DFT results

| Compound | System | Theory | Remark | Result |
|---|---|---|---|---|
| TiN(111) capped by 1 ML O in the next-layer N positions, with one in three O bearing H | reaction Mo(C6H6)2 → Mo(C6H6)* + C6H6, lateral cell area: 0.93 nm² | r²SCAN+rVV10 | a structure isn't fully relaxed | Mo–O bond length of the newly formed bond in the product 2.17 Å |
| F-terminated amorphous SiO<sub>2</sub> (4.1 F nm⁻²) | reaction F* + MoOCl4 → Cl* + MoOFCl3, supercell area 1.45 nm², p<sub>gas</sub> = 10 Pa | transition-state theory on rev-vdW-DF2//r²SCAN+rVV10 | this method missed its lab check on sticking probabilities; a higher saddle may lie on the way; one patch of a glass that a learned potential made; the slab has a lower form | Arrhenius parameter E<sub>a</sub> for the rate constant from the adsorbed state at 250 °C 1.20 eV; log10 of the rate constant from the adsorbed state in s⁻¹ at 250 °C 0.5; log k<sub>b</sub> (base 10, backward reaction, s⁻¹) at 250 °C 6.2; log10 of the reaction probability per impingement at T = 250 °C -12.2 |
| bare W(110) | reaction [C4H9S]* + HfCp2Me2 → Me* + [C4H9S]Hf(C5H5)2Me (HfCp2Me2 = bis(cyclopentadienyl)dimethylhafnium) at a full inhibitor layer of butanethiol (bound by BuSH → C4H9S* + ½ H2; 6.1 per nm²), 1.48 nm² cell, gas at 10 Pa | transition-state theory on rev-vdW-DF2//r²SCAN+rVV10 | not checked against measurements; from a constrained structure, not a true saddle; the final products' energy is unknown; with estimated vibrations | log10 of the net rate per site in s⁻¹ at 150 °C, for this reaction in the absence of competing ones -102.1; log10 of the net rate per site in s⁻¹ at 250 °C, for this reaction in the absence of competing ones -83.4; log10 of the net rate per site in s⁻¹ at 350 °C, for this reaction in the absence of competing ones -70.6 |
| OH-terminated wz-CoO(0001), 5.7 bridge-bonded OH per nm², a model for cobalt's native oxide | reaction HfCp2Me2 → Hf(C5H5)2Me* + Me* (HfCp2Me2 = bis(cyclopentadienyl)dimethylhafnium), lateral cell area: 1.40 nm² | rev-vdW-DF2//r²SCAN+rVV10 | r2SCAN+rVV10 missed its lab check on barriers; a lower path may exist; this method nearly closes the oxide's gap | reaction barrier from the adsorbed state 0.27 eV; apparent activation energy relative to the separated reactants -0.36 eV |
| bare copper(111) | reaction Ru(PhEt)(Et-chd) → Ru(Et-chd)* + PhEt* (Ru(PhEt)(Et-chd) = (1-ethyl-1,4-cyclohexadiene)(ethylbenzene)ruthenium) at a full inhibitor layer of butanethiol (bound by BuSH → C4H9S* + ½ H2; 6.1 per nm²), supercell area 1.48 nm², p<sub>gas</sub> = 10 Pa | transition-state theory on optB88-vdW//r²SCAN+rVV10 | not checked against measurements; a surface atom is drawn up, over an unknown barrier; from a constrained structure, not a true saddle; its electronic state is in doubt; the top may be a constrained point on the way into the layer; with estimated vibrations | Arrhenius parameter E<sub>a</sub> for the rate constant from the adsorbed state at 250 °C 3.48 eV; log10 of the rate constant from the adsorbed state in s⁻¹ at 250 °C -17.7; log10 of the reaction probability per impingement at T = 250 °C -29.6 |
| amorphous HfO2 with 6.7 OH per nm² | reaction O-H* + HfCl4 → O-HfCl3* + HCl at a full inhibitor layer of hexafluoroacetylacetone (enol) (bound by Hhfac + OH* → C5HO2F6* + H2O; 2.5 per nm²), less one molecule per cell,, 1.19 nm² cell | HSE06-D3(BJ)//r²SCAN+rVV10 | not checked against measurements; one patch of a glass that a learned potential made; the reference layer relaxed to a lower form | apparent activation energy relative to the separated reactants -0.75 eV; reaction barrier from the adsorbed state 0.89 eV; change in transition-state energy on inhibition, inhibited minus uninhibited, most favourable site on each surface 1.02 eV; final-state energy with products adsorbed, relative to reactants at infinite separation -0.96 eV; overall reaction energy, separated reactants to separated products -0.42 eV |
| bare CoSi2(111), ending in a Si-Co-Si trilayer | reaction [C6H5N]H* + HfCl4 → [C6H5N]HfCl3* + HCl at a full inhibitor layer of aniline (bound by aniline → C6H6N* + H*; 3.6 per nm²), 1.10 nm² cell, gas at 10 Pa | transition-state theory on optB88-vdW//r²SCAN+rVV10 | not checked against measurements; from a constrained structure, not a true saddle; other bonds change too; the true top may be higher; with estimated vibrations | log10 of the net rate per site in s⁻¹ at 150 °C, for this reaction in the absence of competing ones -10.8; log10 of the net rate per site in s⁻¹ at 250 °C, for this reaction in the absence of competing ones -8.7; log10 of the net rate per site in s⁻¹ at 350 °C, for this reaction in the absence of competing ones -7.3 |
| amorphous Si<sub>3</sub>N<sub>4</sub> with F and NH surface densities of 4.3 and 4.3 nm⁻², respectively | reaction N-H* + Hf(MeCp)2Me(OMe) → N-Hf(MeCp)2Me* + MeOH (Hf(MeCp)2Me(OMe) = methoxo(methyl)bis(methylcyclopentadienyl)hafnium), supercell area 1.16 nm², p<sub>gas</sub> = 10 Pa | transition-state theory on rev-vdW-DF2//r²SCAN+rVV10 | not checked against measurements; its edge-sharing tetrahedra may be unusually reactive; one patch of a glass that a learned potential made; the slab has a lower form; with estimated vibrations | activation energy from the local Arrhenius slope for gaseous product desorption at 250 °C 0.47 eV; log10[k<sub>des</sub>(product) (s⁻¹)] at 250 °C 11.7 |
| 4H-SiC(0001), with one OH on each top Si atom | bis(ethylbenzene)molybdenum adsorbed, 0.98 nm² cell | r²SCAN+rVV10 | an electron probably moves on adsorption; on the hexagonally stacked one of this polytype's two terraces | d<sub>min</sub>(H_molecule–O_surface) 2.29 Å; total Bader charge of the adsorbed molecule 0.04 e |
| amorphous WO3 with 4.1 OH per nm² (a model of tungsten's native oxide), carrying the product of O-H* + Ru(dmbd)(CO)3 → O-Ru(CO)3(dmbd·H)* | reaction Ru(CO)3(dmbd·H)* + H2 → Ru(CO)2(dmbd·H)(H2)* + CO, lateral cell area: 1.46 nm² | rev-vdW-DF2//r²SCAN+rVV10 | not checked against measurements; one patch of a glass that a learned potential made | final-state energy with products adsorbed, relative to reactants at infinite separation 0.85 eV; overall reaction energy, separated reactants to separated products 1.01 eV; E<sub>des</sub> of the gaseous product 0.16 eV |
| H-covered Si<sub>0.5</sub>Ge<sub>0.5</sub>(100)-(2×1) in which both atoms of every dimer carry one H each | (cyclopentadienyl)tris(dimethylamido)hafnium adsorbed, lateral cell area: 1.22 nm² | r²SCAN+rVV10 | one random arrangement of the alloy | Δμ<sub>z</sub> of the cell on adsorption, with z along the outward normal and positive meaning positive end outward 0.17 e Å; zero-point energy (ZPE) contribution to the adsorption energy 0.02 eV; ΔS<sub>ads</sub>^harm at 250 °C, 1 bar -212 J/(mol K) |
| amorphous Ta<sub>2</sub>O<sub>5</sub> with an OH density of 4.7 per nm², holding the product of O-H* + MoO<sub>2</sub>Br<sub>2</sub> → O-MoO<sub>2</sub>Br* + HBr | reaction MoO2Br* + H2 → MoHO2* + HBr, supercell area 1.27 nm², p<sub>gas</sub> = 10 Pa | transition-state theory on ωB97M-V//r²SCAN+rVV10 | not checked against measurements; one patch of a glass that a learned potential made; the precursor's own reaction is doubtful; the slab has a lower form | log k<sub>b</sub> (base 10, backward reaction, s⁻¹) at 250 °C 6.7; activation energy from the local Arrhenius slope for gaseous product desorption at 250 °C 0.22 eV; log10[k<sub>des</sub>(product) (s⁻¹)] at 250 °C 12.7; log10 of the reaction probability per impingement at T = 250 °C -18.2 |